Simulation summary

1. orthorhombic platinum silicide, neutral H in an interstitial position (H_{i}), supercell of 32 atoms: PBE largest displacement of a host atom 0.203 Å
2. orthorhombic perovskite barium titanate, neutral O self-interstitial (O_{i}), biaxial ε∥ = +2.4% on (001), 30 atoms/cell: LDA largest displacement of a host atom 0.625 Å
3. SnSiC2 in P3m1, neutral C vacancy (VC) (site 1 of 6), supercell of 36 atoms: PBEsol largest displacement of a host atom 0.155 Å
4. GaAl2AsSb2 in P1, neutral Ga self-interstitial (Ga_{i}), supercell of 24 atoms: PBE largest displacement of a host atom 0.141 Å
5. Pb2SnSe3 in P-3m1, neutral Li in an interstitial position (Li_{i}), supercell of 24 atoms: PBEsol largest displacement of a host atom 0.262 Å
6. SrZrNb2O8 in C2, neutral Zr self-interstitial (Zr_{i}), supercell of 24 atoms: PBE largest displacement of a host atom 0.310 Å
7. tantalum digermanide (TaGe2) in P3212, neutral H in an interstitial position (H_{i}), supercell of 27 atoms: PBE largest displacement of a host atom 0.187 Å
8. ZrTaNb2N4 in P-6m2, neutral H in an interstitial position (H_{i}), supercell of 32 atoms: r2SCAN largest displacement of a host atom 0.029 Å
9. orthorhombic barium metaplumbate, neutral O vacancy (VO) (5-fold site), supercell of 30 atoms: PBEsol largest displacement of a host atom 0.181 Å
10. Ca2HfZrS6 in R3, neutral Zr self-interstitial (Zr_{i}), supercell of 30 atoms: PBE largest displacement of a host atom 0.435 Å
11. VF2 in P42/mnm, neutral F interstitial, under +0.5% of biaxial strain in the (001) plane, 24-atom cell: PBEsol largest displacement of a host atom 1.134 Å
12. Bi2Sb2STe5 in Cm, neutral Sb self-interstitial (Sb_{i}), supercell of 30 atoms: rVV10 largest displacement of a host atom 0.421 Å
13. niobium (Nb), neutral N in an interstitial position (N_{i}), supercell of 32 atoms: PBEsol largest displacement of a host atom 0.395 Å
14. CdZnO2 in P-4m2, neutral Cu interstitial, 32-atom cell: PBE largest displacement of a host atom 0.951 Å
15. Ge2Si in I-4m2, neutral Cu in an interstitial position (Cu_{i}), supercell of 30 atoms: PBE largest displacement of a host atom 0.038 Å
16. SrRh2 in Fd-3m, neutral C in an interstitial position (C_{i}), supercell of 24 atoms: r2SCAN largest displacement of a host atom 0.212 Å
17. scheelite zirconium germanate, neutral O vacancy (VO), supercell of 24 atoms: PBEsol largest displacement of a host atom 0.346 Å
18. Suzuki-type Na6CdCl8, neutral Na self-interstitial (Na_{i}), supercell of 30 atoms: PBE largest displacement of a host atom 0.274 Å
19. ZrWC in P3m1, neutral H in an interstitial position (H_{i}), supercell of 27 atoms: PBEsol largest displacement of a host atom 0.052 Å
20. AlBP2 in P-4m2, neutral B self-interstitial (B_{i}), supercell of 32 atoms: PBEsol largest displacement of a host atom 0.774 Å
21. In2AlN3 in P3m1, neutral O in an interstitial position (O_{i}), supercell of 24 atoms: r2SCAN largest displacement of a host atom 0.644 Å
22. hexagonal nickel(II) telluride, neutral B in an interstitial position (B_{i}), biaxial ε∥ = +0.5% on (0001), 32 atoms/cell: PBEsol largest displacement of a host atom 1.020 Å
23. In4NP2As in R3m, neutral In vacancy (next to 1 N), 32-atom cell: PBE largest displacement of a host atom 0.272 Å
24. δ-molybdenum mononitride in P63mc, neutral H in an interstitial position (H_{i}), supercell of 32 atoms: PBE largest displacement of a host atom 0.114 Å
25. VNbC2 in R-3m, neutral O in an interstitial position (O_{i}), supercell of 28 atoms: r2SCAN largest displacement of a host atom 0.358 Å
26. ScInSi2O7 in C2, neutral Sc interstitial, 33-atom cell: r2SCAN largest displacement of a host atom 0.864 Å
27. D023 zirconium trialuminide in I4/mmm, neutral C in an interstitial position (C_{i}), supercell of 40 atoms: r2SCAN largest displacement of a host atom 0.156 Å
28. WMoS2Se2 in P-6m2, neutral F interstitial, 24-atom cell: PBE+D3(BJ) largest displacement of a host atom 0.196 Å
29. LuScSi2O7 in C2, neutral O vacancy (VO) (site 2 of 4), supercell of 33 atoms: PBEsol largest displacement of a host atom 0.469 Å
30. zinc-blende gallium nitride, neutral H in an interstitial position (H_{i}), supercell of 32 atoms: PBEsol largest displacement of a host atom 0.183 Å
31. Ni20B6Sn3 in Fm-3m, neutral Ni vacancy (3-fold site), 29-atom cell: r2SCAN largest displacement of a host atom 0.388 Å
32. LiLa4AuO8 in Cmmm, neutral H in an interstitial position (H_{i}), supercell of 28 atoms: PBEsol largest displacement of a host atom 0.348 Å